Calculated properties

## Cu2InSn (space group Amm2)
rVV10 results
remark: doubtful: it includes the strain energy of another functional's geometry
structural energy difference relative to the Pmmn form: 26.08 meV per atom

## intermetallic MoNi$_{3}$ (space group Pm$\bar{3}$n)
DFT (LDA) results
remark: doubtful: it includes the strain energy of another functional's geometry
structural energy difference relative to the Pmmn form: 68.75 meV per atom

## intermetallic Au$_{2}$CuIn (space group I4/mmm)
r2SCAN-L results
remark: doubtful: it includes the strain energy of another functional's geometry
structural energy difference relative to the Pmmn form: 16.84 meV per atom